Computed values

fcc Cu(221) with a flat, clean surface, primitive surface cell
functional: PBEsol + Boltzmann transport
remark: the same calculation in r2SCAN missed its lab check
1 - p (0 for a specular surface): 0.326
excess resistivity × film thickness per surface, thick-film limit, mean over current directions: 3.98 μΩ cm nm
surface-scattering contribution to the resistivity–thickness product per surface, thick-film limit, current along [1-10]: 1.69 μΩ cm nm
surface-scattering contribution to the resistivity–thickness product per surface, thick-film limit, current along [11-4]: 6.28 μΩ cm nm
drift-momentum loss fraction 1 − p on electron scattering, as calculated before relaxation (specular = 0): 0.324
resistivity increase due to surface scattering times film thickness, per surface, for thick films with specularity set to zero: 12.21 μΩ cm nm

CsCl-type NiAl(110) with a flat, clean surface, 93 Å² surface cell
functional: r2SCAN + Boltzmann transport
remark: this method missed its lab check on pure metals
1 - p (0 for a specular surface): 0.204
excess resistivity × film thickness per surface, thick-film limit, mean over current directions: 2.83 μΩ cm nm
surface-scattering contribution to the resistivity–thickness product per surface, thick-film limit, current along [001]: 2.68 μΩ cm nm
surface-scattering contribution to the resistivity–thickness product per surface, thick-film limit, current along [1-10]: 2.97 μΩ cm nm
drift-momentum loss fraction 1 − p on electron scattering, as calculated before relaxation (specular = 0): 0.176
resistivity increase due to surface scattering times film thickness, per surface, for thick films with specularity set to zero: 13.84 μΩ cm nm

Si-terminated fluorite-type NiSi2(111) with one Ru adatom per surface cell, as-cut d12 = 0.78 Å, second layer (Ni), 151 Å² surface cell
functional: PBEsol + Boltzmann transport
remark: the same calculation in r2SCAN missed its lab check on pure metals
1 - p (0 for a specular surface): 0.568
Δρ·d per surface, thick-film limit: 16.09 μΩ cm nm
effective diffuse-scattering area per defect: 10.6 Å²
Δ(ρd) at 1 defect/nm², relative to the clean surface: 3.00 μΩ cm nm

atomically smooth, adsorbate-free PtSi(010) with the MnP structure, surface unit cell of area 134 Å²
functional: r2SCAN + Boltzmann transport
remark: this method missed its lab check on pure metals
1 - p (0 for a specular surface): 0.306
excess resistivity × film thickness per surface, thick-film limit, mean over current directions: 8.91 μΩ cm nm
surface-scattering contribution to the resistivity–thickness product per surface, thick-film limit, current along [100]: 11.16 μΩ cm nm
surface-scattering contribution to the resistivity–thickness product per surface, thick-film limit, current along [001]: 6.63 μΩ cm nm
drift-momentum loss fraction 1 − p on electron scattering, as calculated before relaxation (specular = 0): 0.296
resistivity increase due to surface scattering times film thickness, per surface, for thick films with specularity set to zero: 29.11 μΩ cm nm

F-covered hcp Ru(11-20), 7.5 F atoms nm⁻², random deposition followed by annealing, mean value from 2 model surfaces, 80 Å² per periodic surface cell
functional: r2SCAN + Boltzmann transport
remark: this method missed its lab check
1 - p (0 for a specular surface): 0.773
excess resistivity × film thickness per surface, thick-film limit, mean over current directions: 5.95 μΩ cm nm
surface-scattering contribution to the resistivity–thickness product per surface, thick-film limit, current along [0001]: 3.25 μΩ cm nm
surface-scattering contribution to the resistivity–thickness product per surface, thick-film limit, current along [1-100]: 8.65 μΩ cm nm

bcc W(100) roughened by a compact island of about half a monolayer of its own atoms, surface unit cell of area 161 Å²
functional: r2SCAN + Boltzmann transport
remark: this method missed its lab check; the bare face reconstructs in this cell
1 - p (0 for a specular surface): 0.811
Δρ·d per surface, thick-film limit: 15.78 μΩ cm nm

Al-terminated IrAl(100) surface, CsCl structure type, atomically flat and clean, minimal surface repeat unit
functional: PBEsol + Boltzmann transport
remark: the same calculation in r2SCAN missed its lab check on pure metals
1 - p (0 for a specular surface): 0.007
Δρ·d per surface, thick-film limit: 0.34 μΩ cm nm
drift-momentum loss fraction 1 − p on electron scattering, as calculated before relaxation (specular = 0): 0.010
resistivity increase due to surface scattering times film thickness, per surface, for thick films with specularity set to zero: 48.34 μΩ cm nm

fcc copper (110) surface beneath a thin melt-quenched layer of SiC, 44 atoms/nm² layer, averaged over 2 samples, 108 Å² surface cell
functional: PBEsol + Boltzmann transport
remark: the same calculation in r2SCAN missed its lab check; a learned potential made the layer
1 - p (0 for a specular surface): 0.978
excess resistivity × film thickness per surface, thick-film limit, mean over current directions: 12.82 μΩ cm nm
surface-scattering contribution to the resistivity–thickness product per surface, thick-film limit, current along [1-10]: 13.22 μΩ cm nm
surface-scattering contribution to the resistivity–thickness product per surface, thick-film limit, current along [001]: 12.43 μΩ cm nm

D019 Al3Y(0001) with one adsorbed C atom per cell, surface unit cell of area 137 Å²
functional: r2SCAN + Boltzmann transport
remark: this method missed its lab check on pure metals; includes a change of the whole surface's reconstruction
1 - p (0 for a specular surface): 0.719
Δρ·d per surface, thick-film limit: 43.13 μΩ cm nm
effective diffuse-scattering area per defect: 53.4 Å²
Δ(ρd) at 1 defect/nm², relative to the clean surface: 32.03 μΩ cm nm

Pd/Si-terminated Fe2P-type Pd2Si(0001) with one adsorbed N atom per cell, cut with its top layer 1.75 Å above the next (Pd/Si) layer, termination variant 1, 145 Å² surface cell
functional: r2SCAN + Boltzmann transport
remark: this method missed its lab check on pure metals
1 - p (0 for a specular surface): 0.508
Δρ·d per surface, thick-film limit: 25.32 μΩ cm nm
effective diffuse-scattering area per defect: 64.8 Å²
Δ(ρd) at 1 defect/nm², relative to the clean surface: 32.32 μΩ cm nm

face-centred cubic iridium (100) with 4.2 × 10¹⁸ chlorine atoms per m², deposited randomly and annealed, mean value from 2 model surfaces, 118 Å² per periodic surface cell
functional: r2SCAN + Boltzmann transport
remark: this method missed its lab check
1 - p (0 for a specular surface): 0.716
Δρ·d per surface, thick-film limit: 5.31 μΩ cm nm

atomically smooth, adsorbate-free TiSi(010) with the FeB structure, minimal surface repeat unit
functional: LAK + Boltzmann transport
remark: the same calculation in r2SCAN missed its lab check on pure metals
1 - p (0 for a specular surface): 0.341
excess resistivity × film thickness per surface, thick-film limit, mean over current directions: 21.92 μΩ cm nm
surface-scattering contribution to the resistivity–thickness product per surface, thick-film limit, current along [001]: 26.38 μΩ cm nm
surface-scattering contribution to the resistivity–thickness product per surface, thick-film limit, current along [100]: 17.57 μΩ cm nm
drift-momentum loss fraction 1 − p on electron scattering, as calculated before relaxation (specular = 0): 0.342
resistivity increase due to surface scattering times film thickness, per surface, for thick films with specularity set to zero: 64.30 μΩ cm nm

fcc Rh(100) with one surface Rh vacancy per cell, surface unit cell of area 116 Å²
functional: LAK + Boltzmann transport
remark: the same calculation in r2SCAN missed its lab check
1 - p (0 for a specular surface): 0.661
Δρ·d per surface, thick-film limit: 4.36 μΩ cm nm
effective diffuse-scattering area per defect: 25.6 Å²
Δ(ρd) at 1 defect/nm², relative to the clean surface: 1.69 μΩ cm nm

rough Al(100) (fcc, 0.5 ML self-adatoms, random lattice sites), mean value from 2 model surfaces, 128 Å² per periodic surface cell
functional: LAK + Boltzmann transport
remark: the same calculation in r2SCAN missed its lab check
1 - p (0 for a specular surface): 0.680
Δρ·d per surface, thick-film limit: 7.87 μΩ cm nm

Al-terminated C2/m CuAl(001) with one adsorbed H atom per cell, cut with its top layer 0.22 Å above the next (Al) layer, termination variant 1, 146 Å² surface cell, cell with β = 125°
functional: r2SCAN + Boltzmann transport
remark: this method missed its lab check on pure metals; the bare face reconstructs in this cell; includes a change of the whole surface's reconstruction
1 - p (0 for a specular surface): 0.598
excess resistivity × film thickness per surface, thick-film limit, mean over current directions: 14.03 μΩ cm nm
surface-scattering contribution to the resistivity–thickness product per surface, thick-film limit, current along [010]: 10.13 μΩ cm nm
surface-scattering contribution to the resistivity–thickness product per surface, thick-film limit, current along [100]: 17.91 μΩ cm nm
effective diffuse-scattering area per defect: 4.5 Å²
Δ(ρd) at 1 defect/nm², relative to the clean surface: 1.05 μΩ cm nm

MnP-type NiSi(010) with one adsorbed F atom per cell, 114 Å² surface cell
functional: LAK + Boltzmann transport
remark: the same calculation in r2SCAN missed its lab check on pure metals
1 - p (0 for a specular surface): 0.567
excess resistivity × film thickness per surface, thick-film limit, mean over current directions: 12.32 μΩ cm nm
surface-scattering contribution to the resistivity–thickness product per surface, thick-film limit, current along [100]: 8.81 μΩ cm nm
surface-scattering contribution to the resistivity–thickness product per surface, thick-film limit, current along [001]: 15.85 μΩ cm nm
effective diffuse-scattering area per defect: 19.0 Å²
Δ(ρd) at 1 defect/nm², relative to the clean surface: 4.14 μΩ cm nm

D022 Al3Hf(112) with one adsorbed Cl atom per cell, surface unit cell of area 116 Å²
functional: PBEsol + Boltzmann transport
remark: the same calculation in r2SCAN missed its lab check on pure metals
1 - p (0 for a specular surface): 0.850
excess resistivity × film thickness per surface, thick-film limit, mean over current directions: 22.48 μΩ cm nm
surface-scattering contribution to the resistivity–thickness product per surface, thick-film limit, current along [11-1]: 27.58 μΩ cm nm
surface-scattering contribution to the resistivity–thickness product per surface, thick-film limit, current along [1-10]: 17.38 μΩ cm nm
effective diffuse-scattering area per defect: 16.0 Å²
Δ(ρd) at 1 defect/nm², relative to the clean surface: 4.22 μΩ cm nm

AuAl2(110) (CaF2 structure) with 1 O_ads per cell, surface unit cell of area 153 Å²
functional: LAK + Boltzmann transport
remark: the same calculation in r2SCAN missed its lab check on pure metals; the bare face reconstructs in this cell
1 - p (0 for a specular surface): 0.456
excess resistivity × film thickness per surface, thick-film limit, mean over current directions: 8.11 μΩ cm nm
surface-scattering contribution to the resistivity–thickness product per surface, thick-film limit, current along [1-10]: 7.29 μΩ cm nm
surface-scattering contribution to the resistivity–thickness product per surface, thick-film limit, current along [001]: 8.92 μΩ cm nm
effective diffuse-scattering area per defect: 26.9 Å²
Δ(ρd) at 1 defect/nm², relative to the clean surface: 4.78 μΩ cm nm

atomically smooth, adsorbate-free PdSi(010) with the MnP structure, surface unit cell of area 137 Å²
functional: PBEsol + Boltzmann transport
remark: the same calculation in r2SCAN missed its lab check on pure metals
1 - p (0 for a specular surface): 0.438
excess resistivity × film thickness per surface, thick-film limit, mean over current directions: 10.24 μΩ cm nm
surface-scattering contribution to the resistivity–thickness product per surface, thick-film limit, current along [100]: 7.58 μΩ cm nm
surface-scattering contribution to the resistivity–thickness product per surface, thick-film limit, current along [001]: 12.92 μΩ cm nm
drift-momentum loss fraction 1 − p on electron scattering, as calculated before relaxation (specular = 0): 0.426
resistivity increase due to surface scattering times film thickness, per surface, for thick films with specularity set to zero: 23.39 μΩ cm nm

L1_2-type Al3Zr(111) slab with one Cl atom adsorbed in each surface supercell, surface unit cell of area 116 Å²
functional: LAK + Boltzmann transport
remark: the same calculation in r2SCAN missed its lab check on pure metals; a wider cell would probably scatter more
1 - p (0 for a specular surface): 0.574
Δρ·d per surface, thick-film limit: 10.10 μΩ cm nm
effective diffuse-scattering area per defect: 9.9 Å²
Δ(ρd) at 1 defect/nm², relative to the clean surface: 1.74 μΩ cm nm

Si-terminated fluorite CoSi2(111) under a graphene monolayer, as-cut d12 = 0.77 Å, second layer (Co), 147 Å² surface cell
functional: r2SCAN + Boltzmann transport
remark: this method missed its lab check on pure metals
1 - p (0 for a specular surface): 0.318
Δρ·d per surface, thick-film limit: 6.00 μΩ cm nm

(110) face of Os2Al3-type Ru2Al3 with an isolated O adatom in each surface cell, surface unit cell of area 155 Å²
functional: r2SCAN + Boltzmann transport
remark: this method missed its lab check on pure metals
1 - p (0 for a specular surface): 0.748
excess resistivity × film thickness per surface, thick-film limit, mean over current directions: 38.12 μΩ cm nm
surface-scattering contribution to the resistivity–thickness product per surface, thick-film limit, current along [1-10]: 24.43 μΩ cm nm
surface-scattering contribution to the resistivity–thickness product per surface, thick-film limit, current along [001]: 51.79 μΩ cm nm
effective diffuse-scattering area per defect: 51.2 Å²
Δ(ρd) at 1 defect/nm², relative to the clean surface: 26.08 μΩ cm nm

S adsorbed on the Al-terminated (110) surface of θ-CuAl2 (one atom per cell), cut with its top layer 1.35 Å above the next (Al) layer, termination variant 1, 163 Å² surface cell
functional: r2SCAN + Boltzmann transport
remark: this method missed its lab check on pure metals
1 - p (0 for a specular surface): 0.508
excess resistivity × film thickness per surface, thick-film limit, mean over current directions: 6.65 μΩ cm nm
surface-scattering contribution to the resistivity–thickness product per surface, thick-film limit, current along [001]: 5.77 μΩ cm nm
surface-scattering contribution to the resistivity–thickness product per surface, thick-film limit, current along [1-10]: 7.55 μΩ cm nm
effective diffuse-scattering area per defect: 19.9 Å²
Δ(ρd) at 1 defect/nm², relative to the clean surface: 2.61 μΩ cm nm

bcc Mo(110) under a thin melt-quenched TaN layer, layer of 45 atoms per nm², mean of 2 samples, 112 Å² surface cell
functional: PBEsol + Boltzmann transport
remark: the same calculation in r2SCAN missed its lab check; a learned potential made the layer
1 - p (0 for a specular surface): 0.764
excess resistivity × film thickness per surface, thick-film limit, mean over current directions: 7.83 μΩ cm nm
surface-scattering contribution to the resistivity–thickness product per surface, thick-film limit, current along [001]: 8.83 μΩ cm nm
surface-scattering contribution to the resistivity–thickness product per surface, thick-film limit, current along [1-10]: 6.82 μΩ cm nm